Computed values

When the reaction Ru(dmbd)(CO)3 → Ru(dmbd)(CO)2* + CO (Ru(dmbd)(CO)3 = tricarbonyl(2,3-dimethylbutadiene)ruthenium) at a full inhibitor layer of acetic acid (bound by AcOH + NH2* → C2H3O2* + NH3; 4.3 per nm²), less one molecule per cell, on amorphous Si3N4 film surface with NH2 and NH site densities of 4.3 and 4.3 nm⁻², respectively (in-plane cell area 1.16 nm²) is calculated with rev-vdW-DF2//r²SCAN+rVV10 (remark: not checked against measurements; its edge-sharing tetrahedra may be unusually reactive; one patch of a glass that a learned potential made; the separated products may be too high; the slab has a lower form), the reaction energy (from the separated reactants to the separated products) is 0.81 eV.
We ran rev-vdW-DF2 on RuH2(PF3)* dissociation to RuH2* + PF3* on RuAl(100)-Al (remark: this method puts whole depositions too far uphill; an adsorbate has partly split) and found that its reaction energy (each species adsorbed separately) is 0.27 eV.
When the reaction TiCpCl* → Ti(Cp)* + Cl* on Al-terminated Al3Ti(110) is calculated with RPBE//rev-vdW-DF2 (remark: this method puts whole depositions too far uphill), the reaction energy (each species adsorbed separately) is -0.11 eV.
We ran RPBE//rev-vdW-DF2 on the decomposition of chemisorbed or physisorbed CH2CHCHCH to surface-bound CHCHCHCH and H on N/Ti-terminated TiN(100) (remark: not checked against measurements) and found that its reaction energy (each species adsorbed separately) is 0.93 eV.
We ran optB88-vdW//rev-vdW-DF2 on the reaction MoBr* + H* → Mo* + HBr* on Si-terminated Mo3Si(110) (remark: this method puts whole depositions too far uphill) and found that its reaction energy (each species adsorbed separately) is 1.82 eV.
We ran r²SCAN+rVV10 on the reaction O-H* + Mo(NtBu)2(NMe2)2 → O-Mo(NtBu)2(NMe2)* + HNMe2 (Mo(NtBu)2(NMe2)2 = bis(tert-butylimido)bis(dimethylamido)molybdenum) at a full inhibitor layer of acetic acid (bound by AcOH + OH* → C2H3O2* + H2O; 3.4 per nm²), less one molecule per cell, on amorphous SiO2 with 4.1 OH per nm² (1.45 nm² cell) (remark: not checked against measurements; one patch of a glass that a learned potential made; the separated products may be too high; the slab has a lower form) and found that its reaction energy (from the separated reactants to the separated products) is -0.83 eV.
We ran r²SCAN+rVV10//rev-vdW-DF2 on the reaction CH2C(C)CH2* → CH2CC* + CH2* on N-terminated ε-TaN(10-11) (remark: not checked against measurements) and found that its reaction energy (each species adsorbed separately) is -0.82 eV.
When the reaction O-H* + Hf(NMe2)4 → O-Hf(NMe2)3* + HNMe2 (Hf(NMe2)4 = tetrakis(dimethylamido)hafnium) at a full inhibitor layer of trimethoxy(propyl)silane (bound by Si(nPr)(OMe)3 + H* → SiC5H13O2* + CH4O; 2.0 per nm²) on a-WO3 with 4.1 OH/nm² (W native oxide model) (in-plane cell area 1.46 nm²) is calculated with rev-vdW-DF2//r²SCAN+rVV10 (remark: not checked against measurements; one patch of a glass that a learned potential made), the reaction energy (from the separated reactants to the separated products) is -0.37 eV.
We ran RPBE//rev-vdW-DF2 on the reaction CH3CH(CH)NC(CH3)NCH(CH3)CH3* → CH3CH(CH3)NC(CH3)N* + CH3CHCH* on Al/Co-terminated CoAl(110) (remark: not checked against measurements; the program warned about an electronic state) and found that its reaction energy (each species adsorbed separately) is -1.08 eV.
When the reaction BuPO3H2 → O2P(OH)Bu* + H* (by O-H scission; BuPO3H2 = butylphosphonic acid) on bare Ru(0001) (1.01 nm² cell) is calculated with r²SCAN+rVV10 (remark: not checked against measurements), the reaction energy (from the separated reactants to the adsorbed products) is -2.90 eV.
We ran r²SCAN+rVV10//rev-vdW-DF2 on the conversion of *cyclo[C(CH2CH3)(O)CHCHCHCH] to *EtCp and *O on the (211) facet of Rh (remark: not checked against measurements; the slab's lower magnetic state isn't used) and found that its reaction energy (each species adsorbed separately) is -1.00 eV.
We ran rev-vdW-DF2 on the process Hf(NH2)Cl3(a) → Hf(HCl)(NH)Cl2(a) at the Hf/N-terminated HfN(100) surface (remark: this method puts whole depositions too far uphill; the program warned about an electronic state) and found that its reaction energy (each species adsorbed separately) is 2.85 eV.
When the reaction CH3* + H* → CH4(g) (recombinative desorption) at an atom of a step's edge and the lower terrace's nearest (Si-CH3 and C-H) on stepped (000-1) surface of 4H-SiC (bilayer step height), all other surface sites capped by H (in-plane supercell area 2.62 nm²) is calculated with HSE06-D3(BJ)//r²SCAN+rVV10 with a ωB97M-V cluster correction (remark: not checked against measurements; a state with two lone dangling bonds may have a lower, spin-polarized form), the reaction energy (to the adsorbed products, before desorption) is 3.25 eV.
When the reaction O-H* + HfCl4 → O-HfCl3* + HCl at a full inhibitor layer of butanethiol (bound by BuSH + OH* → C4H9S* + H2O; 5.2 per nm²) on amorphous InGaZnO4 with 6.9×10¹⁴ OH/cm² (in-plane cell area 1.16 nm²) is calculated with optB88-vdW//r²SCAN+rVV10 (remark: not checked against measurements; one patch of a glass that a learned potential made; the slab has a lower form), the reaction energy (from the separated reactants to the separated products) is -0.58 eV.
When the reaction SiH2I2* → SiHI2* + H* on Si-terminated NiSi2(111) is calculated with optB88-vdW//rev-vdW-DF2 (remark: not checked against measurements), the reaction energy (each species adsorbed separately) is -0.87 eV.
When the reaction SiH3* + H* → SiH2* + H2(g) (elimination from an adsorbed fragment; the group's H leaves with the other site's H) at the two atoms of one dimer (Ge-SiH3 and Ge-H) on otherwise H-covered Si(001) with a (2×1) reconstruction (in-plane supercell area 2.36 nm²) is calculated with rev-vdW-DF2//r²SCAN+rVV10 (remark: not checked against measurements; the path's product lies well above the lowest), the reaction energy (to the separated products) is 2.26 eV.